DFT results

Compound & System & Theory & Remark & Result \\
\hline
elementary step CH3CH2CH2CH3* → CH3CH2CH2CH2* + H* at the Ni/Si-terminated (111) surface of NiSi & - & RPBE//rev-vdW-DF2 & the reactant is unbound in this method, so this means little & energy barrier for the surface reaction from the adsorbed initial state 1.49 eV \\
decomposition of the PO adsorbate to O and P adatoms on molybdenum (321) & - & r2SCAN+rVV10//rev-vdW-DF2 & the same calculation in rev-vdW-DF2 missed its lab check & energy barrier for the surface reaction from the adsorbed initial state 0.04 eV \\
elementary step CH3C* → CH2C* + H* at the Al/Rh-terminated (110) surface of RhAl & - & rev-vdW-DF2 & this method missed its lab check & energy barrier for the surface reaction from the adsorbed initial state 0.63 eV \\
the reaction HCOOH* → COOH* + H* on Ru(0001) precovered with 1.3 (EtCp) per nm² & 1.59 nm² cell & RPBE//rev-vdW-DF2 & - & energy barrier for the surface reaction from the adsorbed initial state 0.50 eV; reverse barrier referenced to the products adsorbed separately 0.97 eV \\